First-principles data

- Zr3Al in Pm-3m, off-center Cl_Zr: DFT-r2SCAN (remark: not checked against measurements) formation energy relative to that of Cl's most stable site (extreme Zr-rich limit, where a native defect costs no energy) 0.65 eV, formation energy relative to that of Cl's most stable site (extreme Al-rich limit, where a native defect costs no energy) 0.00 eV, formation energy relative to that of Cl's most stable site (chemical potentials midway between their two extremes) 0.00 eV
- iridium (Ir) in Fm-3m, Cl in an interstitial position: DFT-PBEsol (remark: not checked against measurements; may not be converged with the cell's size) formation energy relative to that of Cl's most stable site 3.97 eV
- ZrAl in Cmcm, Cl substituting for Al in an off-center position: DFT-PBEsol (remark: not checked against measurements) formation energy relative to that of Cl's most stable site (extreme Zr-rich limit, where a native defect costs no energy) 0.00 eV, formation energy relative to that of Cl's most stable site (extreme Al-rich limit, where a native defect costs no energy) 0.01 eV, formation energy relative to that of Cl's most stable site (chemical potentials midway between their two extremes) 0.00 eV
- Al$_{5}$Mo in R$\bar{3}$c, Cl substituting for Al in an off-center position, Al site, Wyckoff 18e: RPBE (remark: not checked against measurements) formation energy relative to that of Cl's most stable site (extreme Al-rich limit, where a native defect costs no energy) 1.01 eV, formation energy relative to that of Cl's most stable site (extreme Mo-rich limit, where a native defect costs no energy) 0.00 eV, formation energy relative to that of Cl's most stable site (chemical potentials midway between their two extremes) 0.00 eV
- Al2Lu in Fd-3m, Cl substituting for Al in an off-center position: DFT-r2SCAN (remark: not checked against measurements) formation energy relative to that of Cl's most stable site (extreme Al-rich limit, where a native defect costs no energy) 1.80 eV, formation energy relative to that of Cl's most stable site (extreme Lu-rich limit, where a native defect costs no energy) 0.00 eV, formation energy relative to that of Cl's most stable site (chemical potentials midway between their two extremes) 0.06 eV
- vanadium trialuminide (Al3V) in I4/mmm, off-center substitutional Cl at the V site, Al3Ti-type structure: RPBE (remark: not checked against measurements) formation energy relative to that of Cl's most stable site (extreme Al-rich limit, where a native defect costs no energy) 0.00 eV, formation energy relative to that of Cl's most stable site (extreme V-rich limit, where a native defect costs no energy) 0.62 eV, formation energy relative to that of Cl's most stable site (chemical potentials midway between their two extremes) 0.00 eV
- Rh2Si in Pnma, Cl incorporated on the Rh sublattice, Rh 4c site with nearest-neighbor Si at 2.39 Å: DFT-r2SCAN (remark: not checked against measurements) formation energy relative to that of Cl's most stable site (extreme Rh-rich limit, where a native defect costs no energy) 2.93 eV, formation energy relative to that of Cl's most stable site (extreme Si-rich limit, where a native defect costs no energy) 0.61 eV, formation energy relative to that of Cl's most stable site (chemical potentials midway between their two extremes) 0.83 eV
- Os2Al3 in I4/mmm, Cl on Al's site, the 2a Al site: DFT-r2SCAN (remark: not checked against measurements) formation energy relative to that of Cl's most stable site (extreme Os-rich limit, where a native defect costs no energy) 1.60 eV, formation energy relative to that of Cl's most stable site (extreme Al-rich limit, where a native defect costs no energy) 2.54 eV, formation energy relative to that of Cl's most stable site (chemical potentials midway between their two extremes) 1.60 eV
- Ni5Al3 in Cmmm, Cl incorporated on the Al sublattice, 2b Al sublattice, a axis shorter than b axis: RPBE (remark: not checked against measurements) formation energy relative to that of Cl's most stable site (extreme Ni-rich limit, where a native defect costs no energy) 0.00 eV, formation energy relative to that of Cl's most stable site (extreme Al-rich limit, where a native defect costs no energy) 0.34 eV, formation energy relative to that of Cl's most stable site (chemical potentials midway between their two extremes) 0.00 eV
- elemental silver (Ag) in Fm-3m, Cl in an interstitial position: RPBE (remark: not checked against measurements) formation energy relative to that of Cl's most stable site 1.67 eV
- Al8Mo3 in C2/m, off-center Cl_Mo, the 4i Mo site, cell with β = 101°: DFT-PBEsol (remark: not checked against measurements; may not be converged with the cell's size) formation energy relative to that of Cl's most stable site (extreme Al-rich limit, where a native defect costs no energy) 0.00 eV, formation energy relative to that of Cl's most stable site (extreme Mo-rich limit, where a native defect costs no energy) 1.04 eV, formation energy relative to that of Cl's most stable site (chemical potentials midway between their two extremes) 0.00 eV
- pentamolybdenum trisilicide (Mo5Si3) in I4/mcm, off-center Cl_Mo, Mo at the 16k position: RPBE (remark: not checked against measurements) formation energy relative to that of Cl's most stable site (extreme Mo-rich limit, where a native defect costs no energy) 1.00 eV, formation energy relative to that of Cl's most stable site (extreme Si-rich limit, where a native defect costs no energy) 0.03 eV, formation energy relative to that of Cl's most stable site (chemical potentials midway between their two extremes) 0.03 eV
- Al2La in Fd-3m, Cl substituting for Al in an off-center position: DFT-r2SCAN (remark: not checked against measurements) formation energy relative to that of Cl's most stable site (extreme Al-rich limit, where a native defect costs no energy) 2.29 eV, formation energy relative to that of Cl's most stable site (extreme La-rich limit, where a native defect costs no energy) 0.00 eV, formation energy relative to that of Cl's most stable site (chemical potentials midway between their two extremes) 0.30 eV
- Al5W in P6_322, Cl incorporated on the Al sublattice, Al(2d) site: RPBE (remark: not checked against measurements) formation energy relative to that of Cl's most stable site (extreme Al-rich limit, where a native defect costs no energy) 1.50 eV, formation energy relative to that of Cl's most stable site (extreme W-rich limit, where a native defect costs no energy) 0.34 eV, formation energy relative to that of Cl's most stable site (chemical potentials midway between their two extremes) 0.34 eV
- purple gold (AuAl2) in Fm-3m, Cl in an interstitial position: RPBE (remark: not checked against measurements; a host atom left its site as it relaxed) formation energy relative to that of Cl's most stable site (extreme Au-rich limit, where a native defect costs no energy) 1.14 eV, formation energy relative to that of Cl's most stable site (extreme Al-rich limit, where a native defect costs no energy) 1.36 eV, formation energy relative to that of Cl's most stable site (chemical potentials midway between their two extremes) 0.76 eV
- Al3Li in Pm-3m, interstitial Cl: DFT-r2SCAN (remark: not checked against measurements; a host atom left its site as it relaxed) formation energy relative to that of Cl's most stable site (extreme Al-rich limit, where a native defect costs no energy) 1.49 eV, formation energy relative to that of Cl's most stable site (extreme Li-rich limit, where a native defect costs no energy) 1.62 eV, formation energy relative to that of Cl's most stable site (chemical potentials midway between their two extremes) 1.56 eV
- copper dialuminide (CuAl2) in I4/mcm, off-center Cl_Cu: DFT-PBEsol (remark: not checked against measurements) formation energy relative to that of Cl's most stable site (extreme Cu-rich limit, where a native defect costs no energy) 1.66 eV, formation energy relative to that of Cl's most stable site (extreme Al-rich limit, where a native defect costs no energy) 0.41 eV, formation energy relative to that of Cl's most stable site (chemical potentials midway between their two extremes) 0.99 eV
- molybdenum (Mo) in Im-3m, Cl at a substitutional site: DFT-r2SCAN (remark: not checked against measurements) formation energy relative to that of Cl's most stable site 0.00 eV
- ScAl in Pm-3m, Cl in an interstitial position: DFT-r2SCAN (remark: not checked against measurements) formation energy relative to that of Cl's most stable site (extreme Sc-rich limit, where a native defect costs no energy) 1.58 eV, formation energy relative to that of Cl's most stable site (extreme Al-rich limit, where a native defect costs no energy) 0.66 eV, formation energy relative to that of Cl's most stable site (chemical potentials midway between their two extremes) 1.10 eV
- zirconium trialuminide (Al3Zr) in I4/mmm, Cl incorporated on the Al sublattice, Al on 4e sites, Al3Zr prototype (D0_23): DFT-r2SCAN (remark: not checked against measurements) formation energy relative to that of Cl's most stable site (extreme Al-rich limit, where a native defect costs no energy) 2.13 eV, formation energy relative to that of Cl's most stable site (extreme Zr-rich limit, where a native defect costs no energy) 0.00 eV, formation energy relative to that of Cl's most stable site (chemical potentials midway between their two extremes) 0.26 eV
- Al3Lu in Pm-3m, Cl incorporated on the Lu sublattice: DFT-PBEsol (remark: not checked against measurements) formation energy relative to that of Cl's most stable site (extreme Al-rich limit, where a native defect costs no energy) 0.00 eV, formation energy relative to that of Cl's most stable site (extreme Lu-rich limit, where a native defect costs no energy) 2.97 eV, formation energy relative to that of Cl's most stable site (chemical potentials midway between their two extremes) 1.12 eV
- trimolybdenum silicide (Mo3Si) in Pm-3n, Cl in an interstitial position: RPBE (remark: not checked against measurements; a host atom left its site as it relaxed) formation energy relative to that of Cl's most stable site (extreme Mo-rich limit, where a native defect costs no energy) 4.28 eV, formation energy relative to that of Cl's most stable site (extreme Si-rich limit, where a native defect costs no energy) 3.99 eV, formation energy relative to that of Cl's most stable site (chemical potentials midway between their two extremes) 3.56 eV
- pentatitanium trisilicide (Ti5Si3) in P6_3/mcm, Cl in an interstitial position: DFT-r2SCAN (remark: not checked against measurements) formation energy relative to that of Cl's most stable site (extreme Ti-rich limit, where a native defect costs no energy) 0.00 eV, formation energy relative to that of Cl's most stable site (extreme Si-rich limit, where a native defect costs no energy) 0.00 eV, formation energy relative to that of Cl's most stable site (chemical potentials midway between their two extremes) 0.00 eV
- rhodium silicide (RhSi) in P2_13, Cl incorporated on the Si sublattice: DFT-r2SCAN (remark: not checked against measurements) formation energy relative to that of Cl's most stable site (extreme Rh-rich limit, where a native defect costs no energy) 0.00 eV, formation energy relative to that of Cl's most stable site (extreme Si-rich limit, where a native defect costs no energy) 0.80 eV, formation energy relative to that of Cl's most stable site (chemical potentials midway between their two extremes) 0.00 eV
- Ru2Si in Pnma, Cl incorporated on the Ru sublattice, Ru 4c site with nearest-neighbor Si at 2.44 Å: DFT-PBEsol (remark: not checked against measurements) formation energy relative to that of Cl's most stable site (extreme Ru-rich limit, where a native defect costs no energy) 1.14 eV, formation energy relative to that of Cl's most stable site (extreme Si-rich limit, where a native defect costs no energy) 0.27 eV, formation energy relative to that of Cl's most stable site (chemical potentials midway between their two extremes) 0.27 eV
- PtAl in P2_13, Cl incorporated on the Al sublattice: DFT-PBEsol (remark: not checked against measurements) formation energy relative to that of Cl's most stable site (extreme Pt-rich limit, where a native defect costs no energy) 0.00 eV, formation energy relative to that of Cl's most stable site (extreme Al-rich limit, where a native defect costs no energy) 2.79 eV, formation energy relative to that of Cl's most stable site (chemical potentials midway between their two extremes) 0.88 eV
- niobium disilicide (NbSi2) in P6_222, off-center Cl_Nb: DFT-r2SCAN (remark: not checked against measurements) formation energy relative to that of Cl's most stable site (extreme Nb-rich limit, where a native defect costs no energy) 5.56 eV, formation energy relative to that of Cl's most stable site (extreme Si-rich limit, where a native defect costs no energy) 0.00 eV, formation energy relative to that of Cl's most stable site (chemical potentials midway between their two extremes) 2.16 eV
- LaSi2 in I41/amd, interstitial Cl: DFT-PBEsol (remark: not checked against measurements) formation energy relative to that of Cl's most stable site (extreme La-rich limit, where a native defect costs no energy) 1.26 eV, formation energy relative to that of Cl's most stable site (extreme Si-rich limit, where a native defect costs no energy) 1.32 eV, formation energy relative to that of Cl's most stable site (chemical potentials midway between their two extremes) 0.53 eV
- pentatungsten trisilicide (W5Si3) in I4/mcm, off-center Cl_Si, Si 4a site: DFT-PBEsol (remark: not checked against measurements) formation energy relative to that of Cl's most stable site (extreme W-rich limit, where a native defect costs no energy) 0.48 eV, formation energy relative to that of Cl's most stable site (extreme Si-rich limit, where a native defect costs no energy) 2.29 eV, formation energy relative to that of Cl's most stable site (chemical potentials midway between their two extremes) 1.25 eV
- hafnium disilicide (HfSi2) in Cmcm, off-center Cl_Hf: DFT-PBEsol (remark: not checked against measurements) formation energy relative to that of Cl's most stable site (extreme Hf-rich limit, where a native defect costs no energy) 3.77 eV, formation energy relative to that of Cl's most stable site (extreme Si-rich limit, where a native defect costs no energy) 0.08 eV, formation energy relative to that of Cl's most stable site (chemical potentials midway between their two extremes) 1.92 eV
- yttrium monosilicide (YSi) in Cmcm, off-center Cl_Si: RPBE (remark: not checked against measurements) formation energy relative to that of Cl's most stable site (extreme Y-rich limit, where a native defect costs no energy) 0.00 eV, formation energy relative to that of Cl's most stable site (extreme Si-rich limit, where a native defect costs no energy) 1.08 eV, formation energy relative to that of Cl's most stable site (chemical potentials midway between their two extremes) 0.00 eV
- dinickel silicide (Ni2Si) in Pnma, Cl incorporated on the Ni sublattice, Ni 4c site with nearest-neighbor Si at 2.32 Å: DFT-r2SCAN (remark: not checked against measurements) formation energy relative to that of Cl's most stable site (extreme Ni-rich limit, where a native defect costs no energy) 2.78 eV, formation energy relative to that of Cl's most stable site (extreme Si-rich limit, where a native defect costs no energy) 0.00 eV, formation energy relative to that of Cl's most stable site (chemical potentials midway between their two extremes) 1.10 eV